Compound & Symmetry & Functional & Result \\
\hline
Li4CaSi2S2 & P-3m1 & HSE06 & calculated minimum direct energy gap 2.38 eV \\
Sr$_{3}$AlN$_{3}$ & P6$_{3}$/m & HSE06 & calculated minimum direct energy gap 1.41 eV; calculated SOC-corrected band gap 1.37 eV \\
IrGa & P2$_{1}$3 & HSE06 & calculated minimum direct energy gap 0.37 eV \\
ZnGa$_{2}$Ge$_{2}$Te$_{2}$S & P$\bar{3}$m1 & HSE06 & calculated minimum direct energy gap 1.39 eV; calculated SOC-corrected band gap 1.25 eV \\